First-principles data

rev-vdW-DF2 predicts that CHCCCHCCO* on Ir(100) has a minimum adsorbate–surface C–Ir distance of 2.03 angstrom, a length of the longest C-H bond within the adsorbed species of 1.10 angstrom, a max. C-C bond length (adsorbate) of 1.50 angstrom and a carbon–oxygen bond length in the adsorbate of 1.21 angstrom.